Crystal  Symmetry  Case  Theory  Remark  Result  lab value
ZrCu6Ga6  Immm  Mn substituting for Cu (site 1 of 2), 8.33% Mn  PBEsol+DMFT  -  largest long-lived d-shell local moment in the paramagnetic state 3.021 μ_B; largest unscreened (instantaneous) d-shell local moment 3.279 μ_B  -
Mg3La3AuIn2  P31m  Al substituting for In, 1 in 12  PBEsol  -  substitutional energy 0.45 eV  -
intermetallic Pt<sub>3</sub>Pd<sub>2</sub>Zn<sub>4</sub>  #164  (11-20) facet, 8.5 Å thick  HSE06  -  work function 4.82 eV  -
In2Ga4TeS3Se2  Cm  -  r2SCAN-L  doubtful: it includes the strain energy of another functional's geometry  enthalpy of formation -0.59 eV/atom  -
Hf<sub>2</sub>Ge (hafnium germanide)  #140  substitutional Ti on the Hf site (Ti<sub>Hf</sub>), 1 out of 16  rev-vdW-DF2  doubtful: it includes the strain energy of another functional's geometry  substitutional energy 0.33 eV  -
intermetallic Zr<sub>2</sub>Sn  #62  (001) facet, 13.7 Å thick  PBEsol  -  density of electronic states g(E) within roughly 0.2 eV on either side of the Fermi level 0.971 states/eV per atom  -
HfTiSi (hafnium titanium silicide)  #62  -  MACE-MPA-0 (machine-learned potential)  -  lowest optical phonon frequency at Γ (imaginary shown as negative) 80.89 cm^-1  -
BaBr2  P31m  neutral Br vacancy (11-fold site), 27-atom cell  r²SCAN  -  avg. 1NN radial relaxation around the defect (+ outward, − inward) -0.013 Å; largest host-atom relaxation distance 0.102 Å  -
intermetallic Ti<sub>3</sub>RhZn<sub>2</sub>  #99  neutral C interstitial (C<sub>i</sub>), 24-atom host supercell  r2SCAN+SOC  -  density of electronic states g(E) within roughly 0.4 eV on either side of the Fermi level 0.717 states/eV per atom  -
Ag2ZnSiS4  Pmn21  -  r²SCAN  -  enthalpy of formation -0.62 eV/atom  -
Pt<sub>3</sub>TeS<sub>2</sub>Se<sub>3</sub>  #156  neutral missing Pt atom (V<sub>Pt</sub>) (next to 3 Se and 3 Te), 36-atom host supercell  GFN1-xTB (tight binding)  -  density of electronic states g(E) within roughly 0.4 eV on either side of the Fermi level 0.301 states/eV per atom  -
m-zirconium(IV) oxide  -  (110) facet, 7.3 Å thick  optB88-vdW  -  electron affinity (EA) 2.43 eV  ZrO2 (phase not stated): electron affinity 2.07 eV
intermetallic RuCoNi<sub>2</sub>Al<sub>4</sub>  #123  neutral Ni-on-Co antisite defect (Ni<sub>Co</sub>), 32-atom supercell, elemental reference states  GAM  doubtful: it includes the strain energy of another functional's geometry  E<sub>f</sub> -0.22 eV  -
intermetallic Co<sub>4</sub>Ag<sub>4</sub>CuRu<sub>3</sub>  #8  -  PBEsol  -  average volume per atom 13.5 Å3/atom  -
tin sesquiselenide (Sn<sub>2</sub>Se<sub>3</sub>)  #9  neutral missing Sn atom (V<sub>Sn</sub>) (4-fold site), 30-atom supercell, Se-rich conditions  LDA  doubtful: it includes the strain energy of another functional's geometry  E<sub>f</sub> 1.07 eV  -
intermetallic AgCu  #166  (11-20) facet, 6.9 Å thick  rMS-RPBEl  -  work function 4.00 eV  -